Relaxed structures from a DFT study of a free-standing (100) film of 8 cation layers cut from cubic (Fm-3m) ZrO2; bare

They can include metastable forms, forms that only their symmetry keeps from distorting, and reference structures, such as a clean host or a free molecule. Many lattices were held, and may come from another functional. Learned potentials proposed many of the starting structures, and made any amorphous part.

A film (32 O and 16 Zr atoms), relaxed in r2SCAN+rVV10:
48
Lattice="5.0797 0 0 0 5.0797 0 0 0 34.1" pbc="T T F"
O 1.265 1.274 7.022
O 3.806 3.807 7.022
Zr 5.075 0.001 7.969
Zr 2.535 2.541 7.977
O 3.806 1.268 8.927
O 1.267 3.818 8.927
O 1.269 1.275 9.609
O 3.806 3.812 9.609
Zr 2.535 0.001 10.632
Zr 5.075 2.541 10.584
O 3.771 1.362 11.662
O 1.298 3.722 11.662
O 1.274 1.18 12.129
O 3.794 3.905 12.13
Zr 5.072 0.004 13.201
Zr 2.533 2.544 13.2
O 3.76 1.101 14.349
O 1.305 3.987 14.349
O 1.274 1.478 14.61
O 3.791 3.61 14.611
Zr 2.533 0.004 15.734
Zr 5.073 2.544 15.807
O 1.264 1.021 17.052
O 3.803 1.477 17.051
O 1.262 3.611 17.052
O 3.802 4.067 17.053
Zr 2.534 2.544 18.297
Zr 5.073 0.004 18.37
O 1.251 1.479 19.493
O 3.816 3.609 19.494
O 3.844 1.101 19.753
O 1.223 3.987 19.754
Zr 2.534 0.003 20.902
Zr 5.074 2.544 20.904
O 1.255 1.18 21.973
O 3.813 3.907 21.974
O 3.84 1.364 22.439
O 1.23 3.722 22.44
Zr 5.075 0.005 23.471
Zr 2.536 2.544 23.518
O 1.269 1.272 24.493
O 3.811 3.808 24.493
O 3.812 1.263 25.172
O 1.271 3.814 25.173
Zr 0.005 2.536 26.124
Zr 2.545 5.076 26.132
O 1.275 1.27 27.077
O 3.813 3.803 27.078
